crystal & space group & theory & result \\
\hline
W2Rh3Pt3 & Pm & DFT (r2SCAN) & density of states at the Fermi energy including spin-orbit interaction 0.94 per eV per atom; E_coh with spin-orbit coupling 6.05 eV/atom \\
Ga4AuPt & P4/mmm, tetragonal & DFT (r2SCAN) & density of states at the Fermi energy including spin-orbit interaction 0.35 per eV per atom \\
Y2Co3IrP4 & P-4m2 & DFT (r2SCAN) & density of states at the Fermi energy including spin-orbit interaction 0.30 per eV per atom; E_coh with spin-orbit coupling 5.23 eV/atom \\
BaPdPtBi2 & P21/m & r2SCAN+rVV10 & density of states at the Fermi energy including spin-orbit interaction 0.52 per eV per atom \\
Mn7Hf4Ge6 & Im-3m, cubic & DFT (r2SCAN) & density of states at the Fermi energy including spin-orbit interaction 0.49 per eV per atom \\
Sn4Pd2Y & Pnma, orthorhombic & DFT (r2SCAN) & density of states at the Fermi energy including spin-orbit interaction 0.35 per eV per atom \\
Ta14Cu3S24 & P1, triclinic & DFT (r2SCAN) & density of states at the Fermi energy including spin-orbit interaction 0.24 per eV per atom; E_coh with spin-orbit coupling 5.73 eV/atom \\
Sn2AgLa & P4/nmm, tetragonal & DFT (r2SCAN) & density of states at the Fermi energy including spin-orbit interaction 0.48 per eV per atom \\
ordered AuGa0.5Al0.5 & P2_1/c, monoclinic & DFT (r2SCAN) & density of states at the Fermi energy including spin-orbit interaction 0.31 per eV per atom \\
Ir4RhNb5 & P4/mmm, tetragonal & DFT (r2SCAN) & density of states at the Fermi energy including spin-orbit interaction 0.79 per eV per atom; E_coh with spin-orbit coupling 6.82 eV/atom \\
Ba2Sr4Bi3O2 & I4/mmm & r2SCAN+rVV10 & density of states at the Fermi energy including spin-orbit interaction 0.34 per eV per atom \\
Fe6La12Sb & Im-3, cubic & DFT (r2SCAN) & density of states at the Fermi energy including spin-orbit interaction 0.97 per eV per atom \\
Ir2CaSi2 & I4/mmm, tetragonal & DFT (r2SCAN) & density of states at the Fermi energy including spin-orbit interaction 0.26 per eV per atom; E_coh with spin-orbit coupling 5.83 eV/atom \\
TaCo2Se3 & P2_1/m, monoclinic & r2SCAN+rVV10 & density of states at the Fermi energy including spin-orbit interaction 0.04 per eV per atom \\
TaSr2O4 & I4/mmm, tetragonal & DFT (r2SCAN) & density of states at the Fermi energy including spin-orbit interaction 0.26 per eV per atom \\
Be8PtTi3 & R3m, rhombohedral & DFT (r2SCAN) & density of states at the Fermi energy including spin-orbit interaction 0.31 per eV per atom; E_coh with spin-orbit coupling 4.53 eV/atom \\